Bi5As11O23 (P1), neutral Bi vacancy, Bi-rich
functional: DFT (r2SCAN)
formation energy: 1.27 eV

Ti2V2GaC3 (P63/mmc), neutral C vacancy, C-rich
functional: DFT (r2SCAN)
formation energy: 1.10 eV

orthorhombic sodium bismuth sulfide (NaBiS₂) (Fdd2), neutral bismuth vacancy (VBi), at the Bi-rich extreme
functional: DFT (r2SCAN)
formation energy: 3.28 eV

trigonal PbCdTeO₆ (P312), neutral oxygen vacancy (VO), at the O-rich extreme
functional: DFT (r2SCAN)
formation energy: 2.30 eV

triclinic Zr₂₄GeO₄₇ (P1), neutral oxygen vacancy (VO), at the O-rich extreme
functional: DFT (r2SCAN)
formation energy: 4.20 eV

rhombohedral Mg₂₄Pt₁₆Zn₉ intermetallic (R3m), neutral platinum vacancy (VPt), at the Pt-rich extreme
functional: DFT (r2SCAN)
formation energy: 2.34 eV

orthorhombic BeSiN₂ (Pca2₁), neutral nitrogen vacancy (VN), at the N-rich extreme
functional: DFT (r2SCAN)
formation energy: 6.28 eV

tetragonal GeTa₄O₁₂ (I4̄), neutral oxygen vacancy (VO), at the O-rich extreme
functional: DFT (r2SCAN)
formation energy: 3.84 eV